## melt-quenched amorphous InGaZnO4 (quench rate 270 K/ps), Zn atom (bonded to 4 O; 3.76 Å from the defect) at an O vacancy (charge 0; the missing O was bonded to 1 In and 2 Ga; nearest metals Ga at 1.4 Å, Ga at 1.5 Å, In at 2.3 Å, In at 3.3 Å and In at 3.7 Å)
r2SCAN results
remark: not checked against measurements; a learned potential made the glass; includes a lasting rearrangement of the glass; with the core hole its sign may differ
initial-state Zn 1s binding-energy shift (relative to its element's mean in the defect-free film): -0.13 eV
initial-state Zn 1s binding-energy shift (relative to the same atom without the defect): 0.25 eV

## amorphous InGaZnO_x (In/Ga/Zn molar ratio 1/1/4), Zn atom (bonded to 4 O; 3.85 Å from the defect) at interstitial H (charge +1; as a hydroxyl; nearest metals Zn at 2.5 Å, Zn at 2.5 Å, Zn at 2.6 Å, Zn at 2.7 Å and Ga at 3.2 Å)
r2SCAN results
remark: not checked against measurements; a learned potential made the glass; without the cell's charged background, about 0.2 eV higher per unit of positive charge; with the core hole its sign may differ
initial-state Zn 1s binding-energy shift (relative to its element's mean in the defect-free film): 0.24 eV
initial-state Zn 1s binding-energy shift (relative to the same atom without the defect): 0.03 eV

## a-InZnO (In:Zn = 1:3), Zn atom (neighbours O at 1.90, 1.95, 2.03 and 2.13 Å; nearest metal Zn at 2.71 Å; 2.55 Å from the defect) at interstitial H (charge +1; as a hydroxyl; nearest metals Zn at 2.5 Å, Zn at 2.5 Å, Zn at 2.6 Å, Zn at 2.6 Å and Zn at 2.6 Å)
r2SCAN results
remark: not checked against measurements; a learned potential made the glass; includes a lasting rearrangement of the glass; without the cell's charged background, about 0.2 eV higher per unit of positive charge; with the core hole its sign may differ
initial-state Zn 1s binding-energy shift (relative to its element's mean in the defect-free film): 0.66 eV
initial-state Zn 1s binding-energy shift (relative to the same atom without the defect): -0.55 eV

## amorphous InGaZnO_x (In/Ga/Zn molar ratio 4/2/3), Zn atom (bonded to 4 O; to 5 O without the defect; 2.79 Å from the defect) at interstitial H (charge -1; as H on metal; nearest metals In at 1.8 Å, Ga at 2.3 Å, Ga at 2.7 Å, Zn at 2.8 Å and Zn at 3.0 Å)
r2SCAN results
remark: not checked against measurements; a learned potential made the glass; usually not the lowest form at this charge; without the cell's charged background, about 0.2 eV higher per unit of positive charge; with the core hole its sign may differ
initial-state Zn 1s binding-energy shift (relative to its element's mean in the defect-free film): 0.14 eV
initial-state Zn 1s binding-energy shift (relative to the same atom without the defect): 0.38 eV

## a-InZnO (In:Zn = 1:5), Zn atom (bonded to 5 O; to 4 O without the defect; 1.73 Å from the defect) at an O vacancy (charge +2; the missing O was bonded to 4 Zn; nearest metals Zn at 1.7 Å, Zn at 2.1 Å, Zn at 2.9 Å, Zn at 2.9 Å and Zn at 3.0 Å)
r2SCAN results
remark: not checked against measurements; a learned potential made the glass; without the cell's charged background, about 0.2 eV higher per unit of positive charge; with the core hole its sign may differ
initial-state Zn 1s binding-energy shift (relative to its element's mean in the defect-free film): -0.22 eV
initial-state Zn 1s binding-energy shift (relative to the same atom without the defect): -0.09 eV

## amorphous InGaZnO_x (In/Ga/Zn molar ratio 1/3/6), Zn atom (bonded to 4 O; 2.89 Å from the defect) at an O vacancy holding two H (charge 0; as two H on metals; the missing O was bonded to 1 In, 1 Ga and 1 Zn; nearest metals Ga at 2.2 Å, Zn at 2.2 Å, In at 2.3 Å, Zn at 3.3 Å and Zn at 3.5 Å)
r2SCAN results
remark: not checked against measurements; a learned potential made the glass; with the core hole its sign may differ
initial-state Zn 1s binding-energy shift (relative to its element's mean in the defect-free film): -0.64 eV
initial-state Zn 1s binding-energy shift (relative to the same atom without the defect): 0.09 eV